Computed values

crystal; symmetry; case; method; remark; result
Al1 B3 N4; P-4m2, No. 115; (110) in-plane biaxial strain of +3%; GFN1-xTB (tight binding); -; "orientationally averaged effective hole mass (harmonic average) 1.385 mₑ; energy relative to the unstrained structure 20.79 meV atom⁻¹; mean in-plane stress σ∥ (positive = tensile) 14.82 GPa"
O4 Sn3 Sr1; Cm, No. 8; -; rev-vdW-DF2; doubtful; orientationally averaged effective hole mass (harmonic average) 1.187 mₑ
In1 N5 Sc3 Y1; Cm, No. 8; +3.6% axial strain in the [010] direction; DFT-r2SCAN; -; orientationally averaged effective hole mass (harmonic average) 0.589 mₑ
Hg1 Pb3 S4; R-3m, No. 166; -; DFT-PBE; -; orientationally averaged effective hole mass (harmonic average) 0.610 mₑ
Hf2 O6 Sn1; I4/mmm, No. 139; pressure: 4 GPa; GLLB-SC; -; orientationally averaged effective hole mass (harmonic average) 0.904 mₑ
Bi1 Cu1 O3 Sr1; Cmcm, No. 63; -; DFT-PBE; -; orientationally averaged effective hole mass (harmonic average) 1.353 mₑ
La2 Mg1 O6 Si1; P4/mmm, No. 123; -; DFT-r2SCAN; doubtful; orientationally averaged effective hole mass (harmonic average) 1.431 mₑ
ordered LiTa0.5Nb0.5O3; R-3, No. 148; pressure: 2.5 GPa; DFT-PBE; -; orientationally averaged effective hole mass (harmonic average) 1.805 mₑ